DFT results

## Sn substitutionals on Ti sites at the (131) TB in C54 TiSi2, solute density 1.37 per nm², axis labels chosen so that a < b < c
RPBE results
remark: not checked against measurements
segregation energy at the most favorable site relative to the corresponding bulk TiSi2 site, negative if segregating: -0.49 eV